First-principles data

crystal & case & method & remark & frozen-atom removal energy (to take neutral SiF far away with every atom frozen) [eV] \\
\hline
Si(100)-(2×1):Cl surface (one Cl per dimer atom) after substitution of F for Cl at 6.8 sites/nm² & recoil ejection of SiF from the surface, kick along the outward normal to the group SiF as a whole, which has 3 Si-Si bonds to the surface and whose Si lies 1.51 Å below the highest atom, 1.18 nm² cell at 0 K & r2SCAN+rVV10 on r2SCAN geometries & the same calculation in r2SCAN missed its lab check on differences between elements' cohesive energies & 6.41 \\